the gas-phase dissociative electron attachment e⁻ + SiH3(Me-amd) → SiH3⁻ + Me-amd, Me-amd: N,N'-dimethylacetamidinato | CCSD(T)//ωB97X-D3(BJ) (remark: not checked against measurements) | thermochemical reaction threshold ΔE(0 K): 2.56 eV
the gas-phase dissociative ionization e⁻ + GeBr2I → GeBr2⁺ + I + 2 e⁻ | ωB97M-V//ωB97X-D3(BJ) (remark: not checked against measurements) | thermochemical reaction threshold ΔE(0 K): 10.40 eV
gas-phase dissociative electron attachment e⁻ + ZnMe(CH2Ph) → ZnMe + CH2Ph⁻ | r²SCAN-D4//ωB97X-D3(BJ) (remark: not checked against measurements) | thermochemical reaction threshold ΔE(0 K): 1.60 eV
gas-phase ion-pair formation e⁻ + Hf(NH2)2(NMe2) → Hf(NH2)(NMe2)⁺ + NH2⁻ + e⁻ | PBE0-D3(BJ)//ωB97X-D3(BJ) (remark: not checked against measurements) | thermochemical reaction threshold ΔE(0 K): 9.68 eV
the gas-phase dissociative ionization e⁻ + GaMe(CF3) → GaMe + CF3⁺ + 2 e⁻ | r²SCAN-D4//ωB97X-D3(BJ) (remark: not checked against measurements) | thermochemical reaction threshold ΔE(0 K): 10.58 eV
dissociative electron capture by gaseous TeO<sub>2</sub>F<sub>2</sub> to give TeO<sub>2</sub>F + F⁻ | B2GP-PLYP-D3(BJ)//ωB97X-D3(BJ) (remark: not checked against measurements) | thermochemical reaction threshold ΔE(0 K): 0.09 eV
gas-phase dissociative ionization e⁻ + GaH2(OEt) → GaH2 + OEt⁺ (rearranged) + 2 e⁻ | B2GP-PLYP-D3(BJ)//ωB97X-D3(BJ) (remark: not checked against measurements) | thermochemical reaction threshold ΔE(0 K): 10.37 eV
dissociative electron ionisation of isolated Ag(O<sub>2</sub>CH) (products: Ag⁺, O<sub>2</sub>CH, 2 e⁻) | B2GP-PLYP-D3(BJ)//ωB97X-D3(BJ) (remark: not checked against measurements) | thermochemical reaction threshold ΔE(0 K): 10.76 eV
gas-phase dissociative ionization e⁻ + Sn(vinyl)2 → Sn(vinyl)⁺ + C2H3 + 2 e⁻ | ωB97M-V//ωB97X-D3(BJ) (remark: not checked against measurements) | thermochemical reaction threshold ΔE(0 K): 9.49 eV
gas-phase dissociative electron attachment e⁻ + thiophene → C4H3S⁻ (SMILES [c]1ccsc1) + H | B2GP-PLYP-D3(BJ)//ωB97X-D3(BJ) (remark: not checked against measurements) | thermochemical reaction threshold ΔE(0 K): 3.36 eV
the gas-phase dissociative ionization e⁻ + AsFBr → AsF + Br⁺ + 2 e⁻ | ωB97M-V//ωB97X-D3(BJ) (remark: not checked against measurements) | thermochemical reaction threshold ΔE(0 K): 14.38 eV
the gas-phase dissociative electron attachment e⁻ + NbF5(OH2) → NbF4(OH2)⁻ (as loosely held pieces) + F | PBE0-D3(BJ)//ωB97X-D3(BJ) (remark: not checked against measurements) | thermochemical reaction threshold ΔE(0 K): 4.11 eV
dissociative electron attachment to gas-phase BHF<sub>2</sub> yielding BHF⁻ + F | PBE0-D3(BJ)//ωB97X-D3(BJ) (remark: not checked against measurements) | thermochemical reaction threshold ΔE(0 K): 7.05 eV
the gas-phase dissociative electron attachment e⁻ + SiF2(OH)2 → SiF(OH)2⁻ + F | r²SCAN-D4//ωB97X-D3(BJ) (remark: not checked against measurements) | thermochemical reaction threshold ΔE(0 K): 5.45 eV
gas-phase dissociative ionization e⁻ + GaF3(py) → GaF3⁺ + pyridine + 2 e⁻, py: pyridine | B2GP-PLYP-D3(BJ)//ωB97X-D3(BJ) (remark: not checked against measurements) | thermochemical reaction threshold ΔE(0 K): 15.85 eV
dissociative electron attachment to gas-phase MnI<sub>3</sub> yielding MnI<sub>2</sub>⁻ + I | B2GP-PLYP-D3(BJ)//ωB97X-D3(BJ) (remark: not checked against measurements; spin-contaminated) | thermochemical reaction threshold ΔE(0 K): -0.64 eV
dissociative ionization of gaseous InClBr into InBr + Cl⁺ + 2 e⁻ by electron impact | r²SCAN-D4//ωB97X-D3(BJ) (remark: not checked against measurements) | thermochemical reaction threshold ΔE(0 K): 15.13 eV
the gas-phase dissociative electron attachment e⁻ + C2F4 → C2F3 + F⁻, parent molecule: tetrafluoroethylene | ωB97M-V//ωB97X-D3(BJ) (remark: not checked against measurements) | thermochemical reaction threshold ΔE(0 K): 2.16 eV
gas-phase ion-pair formation e⁻ + GeMe3Br → GeMe2Br⁺ + CH3⁻ + e⁻ | B2GP-PLYP-D3(BJ)//ωB97X-D3(BJ) (remark: not checked against measurements) | thermochemical reaction threshold ΔE(0 K): 10.22 eV
the gas-phase dissociative electron attachment e⁻ + C(OH)2 → C(OH) + OH⁻ | CCSD(T)//ωB97X-D3(BJ) (remark: not checked against measurements) | thermochemical reaction threshold ΔE(0 K): 2.86 eV
gas-phase ion-pair formation e⁻ + AlH3(OMe2) → AlH2(OMe2)⁺ + H⁻ + e⁻ | ωB97M-V//ωB97X-D3(BJ) (remark: not checked against measurements) | thermochemical reaction threshold ΔE(0 K): 8.14 eV
gas-phase dissociative electron attachment e⁻ + ScH(OMe)2 → ScH(OMe) + OCH3⁻ | r²SCAN-D4//ωB97X-D3(BJ) (remark: not checked against measurements) | thermochemical reaction threshold ΔE(0 K): 3.47 eV
gas-phase dissociative ionization e⁻ + GaMe2(iPr) → GaMe2 + iPr⁺ + 2 e⁻ | ωB97M-V//ωB97X-D3(BJ) (remark: not checked against measurements) | thermochemical reaction threshold ΔE(0 K): 10.05 eV
gas-phase dissociative ionization e⁻ + InMe(nBu) → In(nBu)⁺ + CH3 + 2 e⁻ | PBE0-D3(BJ)//ωB97X-D3(BJ) (remark: not checked against measurements) | thermochemical reaction threshold ΔE(0 K): 7.88 eV
gas-phase dissociative ionization e⁻ + PtMe3(OH) → PtMe3⁺ + OH + 2 e⁻ | B2GP-PLYP-D3(BJ)//ωB97X-D3(BJ) (remark: not checked against measurements) | thermochemical reaction threshold ΔE(0 K): 9.57 eV
electron attachment to an isolated ZrF<sub>2</sub>(NH<sub>2</sub>) molecule with dissociation into neutral ZrF<sub>2</sub> and the NH<sub>2</sub>⁻ anion | B2GP-PLYP-D3(BJ)//ωB97X-D3(BJ) (remark: not checked against measurements; a ground state's spin is unsure) | thermochemical reaction threshold ΔE(0 K): 3.98 eV
formation of the Te(OH)⁺/OH⁻ ion pair in electron collisions with free Te(OH)<sub>2</sub> molecules | PBE0-D3(BJ)//ωB97X-D3(BJ) (remark: not checked against measurements) | thermochemical reaction threshold ΔE(0 K): 9.77 eV
gas-phase dissociative electron attachment e⁻ + SnMe2(NH2)2 → SnMe(NH2)2⁻ + CH3 | ωB97M-V//ωB97X-D3(BJ) (remark: not checked against measurements) | thermochemical reaction threshold ΔE(0 K): 1.04 eV
dissociative ionization of gaseous SbH<sub>2</sub>Br into SbH<sub>2</sub> + Br⁺ + 2 e⁻ by electron impact | ωB97M-V//ωB97X-D3(BJ) (remark: not checked against measurements) | thermochemical reaction threshold ΔE(0 K): 14.31 eV
the gas-phase dissociative electron attachment e⁻ + CH2CN → CHCN + H⁻, parent molecule: cyanomethyl radical | CCSD(T)//ωB97X-D3(BJ) (remark: not checked against measurements) | thermochemical reaction threshold ΔE(0 K): 3.72 eV
gas-phase dissociative ionization e⁻ + SnH3(OMe) → SnH2(OMe) + H⁺ + 2 e⁻ | CCSD(T)//ωB97X-D3(BJ) (remark: not checked against measurements) | thermochemical reaction threshold ΔE(0 K): 16.77 eV
gas-phase dissociative electron attachment e⁻ + GaH3(OMe2) → GaH2(OMe2) + H⁻ | CCSD(T)//ωB97X-D3(BJ) (remark: not checked against measurements) | thermochemical reaction threshold ΔE(0 K): 2.84 eV